Calculated properties

DFT (r2SCAN) gives an O atom (bonded to 1 In and 2 Zn; 2.15 Å from the defect) at interstitial H (charge +1; as a hydroxyl; nearest metals Ga at 2.5 Å, In at 2.7 Å, In at 3.0 Å, Zn at 3.0 Å and Ga at 3.1 Å) in amorphous 1:2:1 indium-gallium-zinc oxide (remark: not checked against measurements; a learned potential made the glass; without the cell's charged background, about 0.2 eV higher per unit of positive charge; with the core hole its sign may differ) an initial-state O 1s core-level shift (CLS) from the mean O binding energy in the defect-free film of 0.03 eV and an O 1s binding energy shift in the initial-state approximation, relative to the same atom without the defect of 0.30 eV.
DFT (r2SCAN) gives an O atom (bonded to 3 In and 1 Zn; 3.02 Å from the defect) at interstitial H (charge -1; as H on metal; nearest metals Zn at 1.7 Å, In at 1.9 Å, Zn at 2.2 Å, In at 2.5 Å and Zn at 2.9 Å) in amorphous InZnO_x (In/Zn = 1/3) (remark: not checked against measurements; a learned potential made the glass; usually not the lowest form at this charge; without the cell's charged background, about 0.2 eV higher per unit of positive charge; with the core hole its sign may differ) an initial-state O 1s core-level shift (CLS) from the mean O binding energy in the defect-free film of -0.14 eV and an O 1s binding energy shift in the initial-state approximation, relative to the same atom without the defect of -0.26 eV.
DFT (r2SCAN) gives an O atom (bonded to 1 Ga and 2 Zn; 3.00 Å from the defect) at interstitial H (charge -1; as H on metal; nearest metals Zn at 1.6 Å, Zn at 1.7 Å, Zn at 2.7 Å, Zn at 2.9 Å and Zn at 3.0 Å) in amorphous Ga-Zn oxide (Ga:Zn = 1:5) (remark: not checked against measurements; a learned potential made the glass; usually not the lowest form at this charge; includes a lasting rearrangement of the glass; without the cell's charged background, about 0.2 eV higher per unit of positive charge; with the core hole its sign may differ) an initial-state O 1s core-level shift (CLS) from the mean O binding energy in the defect-free film of 0.19 eV and an O 1s binding energy shift in the initial-state approximation, relative to the same atom without the defect of 0.07 eV.
DFT (r2SCAN) gives an O atom (neighbours Ga at 1.87 Å (which has 4 O), Ga at 1.89 Å (4 O), Ga at 2.15 Å (5 O)) in amorphous GaZnO_x (Ga/Zn = 2/1) (defect-free, quenched sample 5) (remark: not checked against measurements; a learned potential made the glass) an initial-state O 1s core-level shift (CLS) from the mean O binding energy in the defect-free film of 0.01 eV.
DFT (r2SCAN) predicts that an O atom (of a hydroxyl; neighbours Ga at 1.90 Å (which has 5 O), Zn at 2.02 Å (4 O); H at 0.973 Å; 0.97 Å from the defect) at interstitial H (charge +1; as a hydroxyl; nearest metals Ga at 2.4 Å, Ga at 2.4 Å, Zn at 2.5 Å, Zn at 2.6 Å and Zn at 2.9 Å) in amorphous GaZnO_x (Ga/Zn = 1/1) (remark: not checked against measurements; a learned potential made the glass; without the cell's charged background, about 0.2 eV higher per unit of positive charge; with the core hole its sign may differ) has an initial-state O 1s core-level shift (CLS) from the mean O binding energy in the defect-free film of 0.48 eV and an O 1s binding energy shift in the initial-state approximation, relative to the same atom without the defect of 1.32 eV.
DFT (r2SCAN) predicts that an O atom (bonded to 4 In; 2.78 Å from the defect) at an O vacancy holding two H (charge 0; as two H on metals; the missing O was bonded to 2 In and 1 Zn; nearest metals Zn at 2.0 Å, In at 2.2 Å, In at 2.5 Å, Zn at 2.7 Å and In at 3.5 Å) in amorphous InZnO_x (In/Zn = 5/1) (remark: not checked against measurements; a learned potential made the glass; includes a lasting rearrangement of the glass; with the core hole its sign may differ) has an initial-state O 1s core-level shift (CLS) from the mean O binding energy in the defect-free film of -0.19 eV and an O 1s binding energy shift in the initial-state approximation, relative to the same atom without the defect of -0.16 eV.
DFT (r2SCAN) predicts that an O atom (bonded to 1 In and 2 Ga; 2.37 Å from the defect) at interstitial H (charge -1; as a hydroxyl; nearest metals Ga at 2.4 Å, Ga at 2.4 Å, Ga at 2.5 Å, In at 2.6 Å and Ga at 3.1 Å) in amorphous InGaO_x (In/Ga = 1/2) (remark: not checked against measurements; a learned potential made the glass; metals trap two of the electrons, and in HSE06 such forms are almost never as stable as charge +1; includes a lasting rearrangement of the glass; without the cell's charged background, about 0.2 eV higher per unit of positive charge; with the core hole its sign may differ) has an initial-state O 1s core-level shift (CLS) from the mean O binding energy in the defect-free film of -0.69 eV and an O 1s binding energy shift in the initial-state approximation, relative to the same atom without the defect of -0.23 eV.
DFT (r2SCAN) predicts that an O atom (bonded to 2 In and 1 Ga; 3.09 Å from the defect) at an O vacancy holding two H (charge 0; as two H on metals; the missing O was bonded to 1 In, 1 Ga and 1 Zn; nearest metals Ga at 1.7 Å, Zn at 2.0 Å, In at 2.6 Å, Zn at 3.0 Å and In at 3.6 Å) in a-InGaZnO₄ at a low density of 5.24 g/cm³ (remark: not checked against measurements; a learned potential made the glass; includes a lasting rearrangement of the glass; with the core hole its sign may differ) has an initial-state O 1s core-level shift (CLS) from the mean O binding energy in the defect-free film of -0.41 eV and an O 1s binding energy shift in the initial-state approximation, relative to the same atom without the defect of 0.02 eV.
DFT (r2SCAN) gives an O atom (bonded to 3 Ga; 2.24 Å from the defect) at an O vacancy holding one H (charge +1; as H on metal; the missing O was bonded to 1 In and 2 Ga; nearest metals Ga at 1.6 Å, In at 2.5 Å, Ga at 2.8 Å, Ga at 2.8 Å and In at 3.2 Å) in amorphous 2:3:1 indium-gallium-zinc oxide (remark: not checked against measurements; a learned potential made the glass; includes a lasting rearrangement of the glass; without the cell's charged background, about 0.2 eV higher per unit of positive charge; with the core hole its sign may differ) an initial-state O 1s core-level shift (CLS) from the mean O binding energy in the defect-free film of 0.62 eV and an O 1s binding energy shift in the initial-state approximation, relative to the same atom without the defect of 0.43 eV.
DFT (r2SCAN) gives an O atom (bonded to 1 Ga and 3 Zn; 3.00 Å from the defect) at interstitial H (charge -1; as a hydroxyl; nearest metals Zn at 2.3 Å, Zn at 2.5 Å, Zn at 2.5 Å, Zn at 2.6 Å and Zn at 2.9 Å) in amorphous In-Ga-Zn oxide (In:Ga:Zn = 1:1:4) (remark: not checked against measurements; a learned potential made the glass; metals trap two of the electrons, and in HSE06 such forms are almost never as stable as charge +1; includes a lasting rearrangement of the glass; without the cell's charged background, about 0.2 eV higher per unit of positive charge; with the core hole its sign may differ) an initial-state O 1s core-level shift (CLS) from the mean O binding energy in the defect-free film of 0.23 eV and an O 1s binding energy shift in the initial-state approximation, relative to the same atom without the defect of -0.01 eV.
DFT (r2SCAN) predicts that an O atom (bonded to 1 Ga and 3 Zn; 3.56 Å from the defect) at interstitial H (charge -1; as a hydroxyl; nearest metals Ga at 2.4 Å, Zn at 2.5 Å, Zn at 2.5 Å, Zn at 2.7 Å and Zn at 2.7 Å) in amorphous GaZnO_x (Ga/Zn = 1/2) (remark: not checked against measurements; a learned potential made the glass; metals trap two of the electrons, and in HSE06 such forms are almost never as stable as charge +1; includes a lasting rearrangement of the glass; without the cell's charged background, about 0.2 eV higher per unit of positive charge; with the core hole its sign may differ) has an initial-state O 1s core-level shift (CLS) from the mean O binding energy in the defect-free film of 0.71 eV and an O 1s binding energy shift in the initial-state approximation, relative to the same atom without the defect of 0.41 eV.
DFT (r2SCAN) gives an O atom (bonded to 2 In and 1 Zn; 2.92 Å from the defect) at an O vacancy holding one H (charge +1; as H on metal; the missing O was bonded to 2 In and 2 Zn; nearest metals Zn at 1.9 Å, In at 2.1 Å, In at 2.2 Å, Zn at 2.3 Å and Zn at 3.0 Å) in amorphous InZnO_x (In/Zn = 1/1) (remark: not checked against measurements; a learned potential made the glass; without the cell's charged background, about 0.2 eV higher per unit of positive charge; with the core hole its sign may differ) an initial-state O 1s core-level shift (CLS) from the mean O binding energy in the defect-free film of -0.16 eV and an O 1s binding energy shift in the initial-state approximation, relative to the same atom without the defect of -0.01 eV.
DFT (r2SCAN) gives an O atom (neighbours Ga at 1.95 Å (which has 4 O), Ga at 1.98 Å (5 O), Ga at 2.01 Å (5 O), Ga at 2.27 Å (5 O); 3.87 Å from the defect) at an O vacancy (charge +2; the missing O was bonded to 1 In and 2 Ga; nearest metals Ga at 2.4 Å, Ga at 2.6 Å, In at 2.6 Å, In at 3.0 Å and Ga at 3.1 Å) in amorphous InGaO_x (In/Ga = 1/5) (remark: not checked against measurements; a learned potential made the glass; includes a lasting rearrangement of the glass; without the cell's charged background, about 0.2 eV higher per unit of positive charge; with the core hole its sign may differ) an initial-state O 1s core-level shift (CLS) from the mean O binding energy in the defect-free film of 0.11 eV and an O 1s binding energy shift in the initial-state approximation, relative to the same atom without the defect of 0.82 eV.
DFT (r2SCAN) predicts that an O atom (bonded to 2 In and 1 Zn; to 2 In and 2 Zn without the defect; 3.99 Å from the defect) at an O vacancy holding one H (charge -1; as H on metal; the missing O was bonded to 1 In, 1 Ga and 2 Zn; nearest metals Zn at 1.9 Å, Zn at 2.0 Å, Ga at 2.0 Å, In at 2.2 Å and Zn at 2.8 Å) in amorphous 1:3:6 indium-gallium-zinc oxide (remark: not checked against measurements; a learned potential made the glass; it may ionize in a larger cell; metals trap two of the electrons, and in HSE06 such forms are almost never as stable as charge +1; without the cell's charged background, about 0.2 eV higher per unit of positive charge; with the core hole its sign may differ) has an initial-state O 1s core-level shift (CLS) from the mean O binding energy in the defect-free film of -0.78 eV and an O 1s binding energy shift in the initial-state approximation, relative to the same atom without the defect of -0.42 eV.
DFT (r2SCAN) predicts that an O atom (bonded to 1 In, 1 Ga and 1 Zn; 3.22 Å from the defect) at an O vacancy (charge +2; the missing O was bonded to 1 In and 3 Zn; nearest metals Zn at 1.9 Å, Zn at 2.4 Å, Zn at 2.4 Å, In at 2.6 Å and Zn at 3.1 Å) in amorphous 2:1:2 indium-gallium-zinc oxide (remark: not checked against measurements; a learned potential made the glass; without the cell's charged background, about 0.2 eV higher per unit of positive charge; with the core hole its sign may differ) has an initial-state O 1s core-level shift (CLS) from the mean O binding energy in the defect-free film of -0.09 eV and an O 1s binding energy shift in the initial-state approximation, relative to the same atom without the defect of -0.04 eV.
DFT (r2SCAN) predicts that an O atom (bonded to 4 In; 3.54 Å from the defect) at an O vacancy (charge 0; the missing O was bonded to 3 In; nearest metals In at 1.9 Å, In at 2.0 Å, In at 2.3 Å, In at 2.5 Å and In at 3.4 Å) in In₂O₃ in the amorphous phase (remark: not checked against measurements; a learned potential made the glass; it may ionize in a larger cell; includes a lasting rearrangement of the glass; with the core hole its sign may differ) has an initial-state O 1s core-level shift (CLS) from the mean O binding energy in the defect-free film of 0.27 eV and an O 1s binding energy shift in the initial-state approximation, relative to the same atom without the defect of 0.04 eV.